First-principles data

Nb4AlTe8 (F-43m) (+3% biaxial strain in the (111) plane, other dimensions held) was studied in r2SCAN, where its density of states within about 0.4 eV of the Fermi energy equals 0.489 states/eV per atom.